Computed values

CdHg4S2Se3 in Cm by PBEsol → mixing energy relative to Cd5S2Se3 and Hg5S2Se3 in the Cm structure -3.023 meV per atom
Cd2Hg3S2Se3 in Cm by BLYP+D3 (remark: doubtful: it includes the strain energy of another functional's geometry) → mixing energy relative to Cd5S2Se3 and Hg5S2Se3 in the Cm structure -3.015 meV per atom